Simulation summary

A neutral vacant tantalum site (site 3 of 5) in Ta5VC3 in No. 156 (periodic cell with 36 atoms) was studied in DFT-PBEsol, where its N(E) within ~0.4 eV of E_F equals 0.482 states/eV per atom. Within DFT-PBEsol, Ru8PtRh3 in No. 5 (two widely spaced dopants) is found to have a N(E) within ~0.4 eV of E_F of 1.012 states/eV per atom and an energy of the pair relative to the two isolated defects of 0.111 eV. Yttrium-site lead in ordered YAs0.5Sb0.5 in No. 166 (1-in-14 replacement) was studied in HISS, where its N(E) within ~0.4 eV of E_F equals 0.171 states/eV per atom. Lanthanum-site calcium in MgLa2Si2 in No. 127 (1-in-12 replacement) was studied in DFT-PBEsol, where its N(E) within ~0.4 eV of E_F equals 0.484 states/eV per atom. A neutral Ca-on-Ru antisite in CaRu2BGe2 in P4/mmm (24-atom cell) was studied in WC, where its N(E) within ~0.4 eV of E_F equals 0.326 states/eV per atom. Cobalt-site iridium (next to 6 Sc and 3 Zn) in ScCoZn in No. 157 (1-in-9 replacement) was studied in TM, where its N(E) within ~0.4 eV of E_F equals 0.753 states/eV per atom. Within r2SCAN+SOC, a neutral vacant tantalum site (site 1 of 2) in HfTa2V3C6 in No. 99 (periodic cell with 48 atoms) is found to have a N(E) within ~0.4 eV of E_F of 0.383 states/eV per atom. Neutral cobalt on the aluminum site in Co2AlSi in No. 225 (periodic cell with 32 atoms) was studied in hybrid DFT (HSE06), where its N(E) within ~0.4 eV of E_F equals 0.229 states/eV per atom, its spin polarization around the Fermi energy equals 27.93 %, its total spin magnetic moment of the cell equals 13.14 μ_B and its max. atomic spin moment m_s equals 1.839 μ_B.